DFT results

Na substituted at the W position in non-crystalline W39Si23N38, site-averaged; PBEsol on r2SCAN geometries (remark: not checked against measurements; a learned potential made the glass; some hops differ from the host atom's; only 2 sites gave a value; sites were chosen for an easy hop of the host's atom); E_bind to an adjacent W vacancy (> 0 for attraction) -0.33 eV; Q − Q_self for the vacancy hop, with W as the self-diffusing atom (barrier difference less binding) -0.91 eV
In substituted at the W position in non-crystalline Ta40W35Si25, site-averaged; r2SCAN (remark: not checked against measurements; a learned potential made the glass; only 1 site gave a value; sites were chosen for an easy hop of the host's atom); E_bind to an adjacent W vacancy (> 0 for attraction) 0.09 eV; E_m into a neighbouring V_W 1.07 eV; Q − Q_self for the vacancy hop, with W as the self-diffusing atom (barrier difference less binding) -1.79 eV